[r2SCAN on HSE06 geometries] alpha-quartz SiO2 (P3221), Nb on Si's site, charge 0, spin 1/2, about C2 symmetry, nucleus: Si with 4 O at 1.60 to 1.62 Å, 3.22 Å from the atom with the most spin, mean of 2 alike: net spin on the atom (in its Voronoi cell) = 0.002 electrons
[optB88-vdW//rev-vdW-DF2] CH3CH2I_ads on iridium (111) (remark: the same calculation in rev-vdW-DF2 missed its lab check on binding energies): harmonic free energy of adsorption at 10 Pa (200 °C) = 0.09 eV, harmonic free energy of adsorption at 10 Pa (300 °C) = 0.33 eV, harmonic free energy of adsorption at 10 Pa (400 °C) = 0.58 eV
[r2SCAN+rVV10] rutile-structured SnO2(110) after surface fluorination to 9.3 F/nm², reaction Sn* + 4 F* + 2 SiCl4(g) → Sn vacancy + SnF2Cl2(g) + 2 SiFCl3(g) at a top Sn atom (originally bonded to 5 O and 1 F), 1.29 nm² surface cell (remark: this method missed its lab check on which materials etch; sensitive to the slab's thickness): overall reaction energy per atom removed = 4.08 eV
[PBEsol] single Ti adatom on Ti(0001) under 1.5% biaxial compressive strain (remark: not checked against measurements): hopping diffusion barrier in the easiest direction = 0.096 eV
[r2SCAN+rVV10] Ba-substituted polar orthorhombic HfO2 with Ba on 3.12% of cation sites and 1.56% of the O sites vacant to compensate it, σ = 0, single SQS configuration, Hf31BaO63: mean Bader charge of Ba = 1.52 e, mean Bader charge of Hf = 2.73 e, mean Bader charge of O = -1.36 e
[r2SCAN+rVV10] otherwise H-covered Si(110), band of the Ge-H stretch of GeH bonded to three Si (one mode per cell) at the reacting site before the step Cl* + H* → HCl(g) (at two bonded surface atoms (Si-Cl and Ge-H)), 1.3 nm² cell: harmonic wavenumber = 2069 cm-1, anharmonic wavenumber (Morse estimate) = 1989 cm-1, harmonic wavenumber with D in place of H = 1472 cm-1
[transition-state theory on r2SCAN+rVV10] clean C54-TiSi2(001), reaction Ru(EtCp)(NC4H4) → C11H12NRu* + H* (by C-H scission; Ru(EtCp)(NC4H4) = (ethylcyclopentadienyl)(pyrrolyl)ruthenium), supercell area 1.57 nm², p_gas = 10 Pa (remark: this method missed its lab check on sticking probabilities; the adsorbed molecule has a nearly broken bond; the slab has a lower form): Arrhenius activation energy of the reaction from the adsorbed state (250 °C) = 0.86 eV, log10 of the prefactor of the reaction from the adsorbed state in s⁻¹ (250 °C) = 12.7, log10 of the rate constant of the reaction from the adsorbed state in s⁻¹ (250 °C) = 4.5
[a mean-field microkinetic model on optB88-vdW//rev-vdW-DF2 (worse than guessing on published processes)] thermal ALD of MoSi2 on Si-terminated tetragonal MoSi2(112) from MoCl4, then SiH4, doses: 10 Pa for 2 s then 100 Pa for 10 s, with 5 s purges (remark: this model missed its lab check; some by-products' volatility is assumed; saturation is unsure, as dense layers rebuild the surface; self-limited growth, off the film's composition): net Mo growth per cycle (300 °C) = 0.68 atoms/nm², net Si growth per cycle (300 °C) = 0.28 atoms/nm²
[DD-r2SCAN] 4H-SiC, Ta(i) defect, spin state with total moment 1 μB for defect charge 0 and 0 μB for defect charge -1 (remark: such barriers missed their lab check, and real ones can be far lower): classical capture barrier from the configuration-coordinate curves (electron capture at charge 0) = 0.02 eV, Marcus capture barrier (electron capture at charge 0) = 0.02 eV
[RPBE//rev-vdW-DF2] next CO adsorbed on the (111) face of rhodium with an existing adlayer of 9.9 CO/nm², surface cell area 1.01 nm² (remark: the same calculation in rev-vdW-DF2 missed its lab check on clean surfaces): adsorption energy (negative if bound) = -0.71 eV, change in adsorption energy from the clean surface (positive if weaker) = 0.87 eV
[r2SCAN+rVV10] short-circuited TiB2(0001)/AlN(0001)/TiB2(0001) capacitor with a wurtzite film and B-terminated electrodes, 8 cation layers thick, AlB2-type TiB2 strained to match the film, single domain with abrupt interfaces, layers numbered along the polarization direction (remark: not checked against measurements): density of states at the Fermi level in cation plane 7 = 0.00078 per eV per cation, density of states at the Fermi level in cation plane 8 = 0.0050 per eV per cation
[rev-vdW-DF2] CCHC(C)O_ads on ruthenium (10-15) (remark: this method missed its lab check): formation energy (against CH4(g), H2O(g) and H2(g)) = 3.80 eV
[PBEsol + dilute-defect thermodynamics] Pt2Si (I4/mmm), V(Si) defect (remark: not checked against measurements): effective formation energy at low temperature (stoichiometric crystal) = 1.26 eV
[r²SCAN] zinc-blende InP, diffusion of P-site N via P vacancies, path: the lowest for long-range travel, charge +1 (remark: a rival form or path lies close; this method missed its lab check): migration volume (positive if pressure raises the barrier) = 10.0 Å³, slope of the migration barrier with tensile biaxial strain in the (001) plane (minimum over orientations) = -57 meV/%, slope of the migration barrier with tensile biaxial strain in the (001) plane (maximum over orientations) = -3 meV/%, slope of the migration barrier with tensile strain under uniaxial stress along [110] (minimum over orientations) = -103 meV/%, slope of the migration barrier with tensile strain under uniaxial stress along [110] (maximum over orientations) = 47 meV/%
[ωB97M-V/SMD//B3LYP-D4] hydrolysis of the Ti–N bond by liquid water in the Ti(OH)3-NHTi(OH)3 cluster model of an oxidized titanium nitride surface, extra explicit H2O: 3, medium: pure water, reaction: hydrolysis (remark: this method missed its lab check; the metal has fewer neighbors than in many solids, so may react far more easily than its film; the metal may hold too few waters; ωB97M-V's barriers on metals are below measured ones; forms with a further bridge, which can be much lower, were left out): gas-phase electronic part of the Gibbs energy barrier at 25 °C = 16.3 kJ/mol, continuum solvation part of the Gibbs energy barrier at 25 °C = 20.2 kJ/mol, zero-point part of the Gibbs energy barrier at 25 °C = -14.6 kJ/mol, thermal enthalpy part of the Gibbs energy barrier at 25 °C = 2.8 kJ/mol, entropic (-TΔS) part of the Gibbs energy barrier at 25 °C = -6.1 kJ/mol
[PBEsol on r2SCAN+rVV10 geometries] Nb in place of Ti at the 180° domain wall on (100) in tetragonal BaTiO3, with a and b clamped to SrTiO3, charge +1, defect at (0.5, 0.5, 0.5) of the non-polar parent's cell, one defect per 65 Å² of wall (remark: not checked against measurements; uncorrected for its images' field, which can attract the wall): binding energy to the wall (positive if they attract) = 0.003 eV, size of its energy difference between the two domains = 0.000 eV
[HSE06 on r2SCAN+rVV10 geometries] P42/nmc-phase Hf0.5Zr0.5O2 whose cation sites are 12.5% Lu and whose O sites are 3.12% vacant, the vacancies compensating the dopant, σ = 0, single SQS configuration, Hf14Zr14Lu4O62 (remark: not checked against measurements): highest filled level relative to the polar Pca21 phase's (aligned at the anions) = -0.04 eV, lowest empty level relative to the polar Pca21 phase's (aligned at the anions) = 0.24 eV
[r2SCAN with semicore states] amorphous Ga-Zn oxide (Ga:Zn = 2:1), O atom (bonded to 1 Ga and 2 Zn at 1.82 to 1.93 Å), defect-free, quenched sample 1 (remark: such values missed their lab check; a learned potential made the glass): quadrupole coupling C_Q of ¹⁷O = 4.82 MHz
[DD-r2SCAN] monoclinic HfO2 (P2_1/c), F(O) defect, lowest-energy structure taken separately for each charge (remark: not checked against measurements): relaxation volume (charge -1, Fermi level at the valence band top) = 5.8 Å³, relaxation volume (charge -1, Fermi level at the conduction band bottom) = 4.6 Å³, slope of the formation energy with tensile biaxial strain in the (001) plane (charge -1, Fermi level at the valence band top) = -99 meV/%, slope of the formation energy with tensile strain under uniaxial stress along [100] (charge -1, Fermi level at the valence band top) = -103 meV/%
[HSE06-D3(BJ)//r2SCAN+rVV10] α-AlF3(01-12) at the pentacoordinated surface site, reaction AlCl2* + F* → Al vacancy + AlFCl2(g) at a top Al atom (originally bonded to 5 F), 1.92 nm² surface cell (remark: not checked against measurements; a state may be metastable): desorption energy of the etch product = 4.20 eV
[PBE0-D3(BJ)//ωB97X-D3(BJ)] gaseous Ga(NH3)⁻, triplet, in loosely held pieces, anion of: amminegallium (remark: the singlet is spin-contaminated, so the true gap is probably about twice this): electronic energy of the singlet relative to the triplet = 0.17 eV
[rev-vdW-DF2//r2SCAN+rVV10] bare Mo(110), thiophene adsorbed, 1.12 nm² cell (remark: this method missed its lab check on desorption): molecular adsorption energy (negative if bound) = -2.63 eV
[transition-state theory on ωB97M-V//PBE0-D3(BJ)] gas-phase reaction AlH2Et → AlH3 + C2H4 (remark: not checked against measurements; the saddle lies below the separated products): log10 of the high-pressure rate constant in s⁻¹ (200 °C) = -1.2, log10 of the high-pressure rate constant in s⁻¹ (300 °C) = 1.2, log10 of the high-pressure rate constant in s⁻¹ (400 °C) = 2.9
[r2SCAN+rVV10//rev-vdW-DF2] gaseous Mo2(O2CCF3)4 in the saturated vapor over solid Mo2(O2CCF3)4, molecular solid crystallizing in P-1, primitive cell containing 1 formula unit (remark: the same calculation in rev-vdW-DF2 missed its lab check on differences between like compounds; melting and decomposition are ignored; a very soft mode may overstate the entropy and pressure): mole fraction (at the temperature where the vapor pressure is 1 Torr) = 1
[optB88-vdW//r2SCAN+rVV10] bare NiAl(110) slab, aniline adsorbed, 0.92 nm² supercell (remark: not checked against measurements): molecular adsorption energy (negative if bound) = -1.07 eV
[transition-state theory on rev-vdW-DF2//r2SCAN+rVV10] H-Ge(100) surface (2×1, 1 H on each dimer atom), etch step (*Ge)2(*GeH)GeH + HCl(g) → (*Ge)(*GeH)GeHCl + *GeH (HCl breaking the Ge-Ge back bond), 1.28 nm² surface cell (remark: r2SCAN+rVV10 missed its lab check on barriers; a lower path may exist): log10 of the rate of crossing the barrier in s⁻¹ (from the gas at 1 Torr, per free site, 25 °C) = -14.6, log10 of the rate of crossing the barrier in s⁻¹ (from the gas at 1 Torr, per free site, 250 °C) = -7.0, log10 of the rate of crossing the barrier in s⁻¹ (from the gas at 1 Torr, per free site, 600 °C) = -2.8, log10 of the rate constant of crossing the barrier in s⁻¹ (from the adsorbed state, 25 °C) = -8.4, log10 of the rate constant of crossing the barrier in s⁻¹ (from the adsorbed state, 250 °C) = 0.4
[transition-state theory on rev-vdW-DF2//r2SCAN+rVV10] amorphous Al2O3 with 7.2 OH per nm², reaction O-H* + Ru(EtCp)2 → O-Ru(EtCp)* + EtCpH (Ru(EtCp)2 = bis(ethylcyclopentadienyl)ruthenium) at a full inhibitor layer of (dimethylamino)trimethylsilane (bound by SiMe3(NMe2) + H* → SiC3H9* + C2H7N; 2.7 per nm²), less one molecule per cell,, 1.11 nm² cell, gas at 10 Pa (remark: not checked against measurements; an unconfirmed saddle; one patch of a glass that a learned potential made; the slab has a lower form; with estimated vibrations): Arrhenius activation energy of the reaction from the adsorbed state (250 °C) = 2.82 eV, log10 of the rate constant of the reaction from the adsorbed state in s⁻¹ (250 °C) = -15.3, log10 of the reverse rate constant in s⁻¹ (250 °C) = 1.5, log10 of the reaction probability per collision (250 °C) = -26.6
[r2SCAN-D4//ωB97X-D3(BJ)] gas-phase dissociative electron attachment e⁻ + Nb(vinyl)F4 → NbF4 + C2H3⁻ (remark: not checked against measurements): thermochemical threshold energy at 0 K = 2.25 eV
[scalar-relativistic r2SCAN] isolated neutral V–Ru diatomic system, lowest-lying state found, measured from the free-atom dissociation limit (remark: not checked against measurements; r2SCAN's free V atom has a configuration that isn't the lowest in CCSD(T)): interaction energy (1.5 Å apart) = 0.628 eV, interaction energy (1.6 Å apart) = -2.100 eV, interaction energy (1.8 Å apart) = -3.742 eV
[r²SCAN] amorphous InGaZnO4, Ga atom (bonded to 4 O at 1.80 to 1.90 Å), pristine, quenched model 2 (remark: such values missed their lab check; a learned potential made the glass): quadrupole coupling C_Q of ⁷¹Ga = 17.2 MHz, field-gradient asymmetry η = 0.63
[DD-r2SCAN] monoclinic ZrO2 (P21/c), Hg on Zr's site, net spin 1 μB at charge -1 and 0 μB at charge -2 (remark: one charge is never the lowest (negative U); such values missed their lab check): emission width at 0 K (electron capture at charge -1) = 0.49 eV
[HSE06 (partly with r2SCAN force constants) + T-matrix and Boltzmann transport] bixbyite In2O3 (Ia-3), N(O) defect, neutral charge state, 1 unpaired electron, defect concentration 1 × 10²⁰ cm⁻³, T = 300 K, RTA (remark: the same calculation in r2SCAN missed its lab check; leaves out scattering by the defect's spin or reorientation): phonon frequency (below which 50% of the heat is carried) = 1.5 THz, phonon mean free path (below which 50% of the heat is carried) = 120 nm